formula, symmetry, method, compression modulus [GPa]
Cd2SbI, P4/mmm, PET-MAD-S 1.6 (machine-learned potential), 39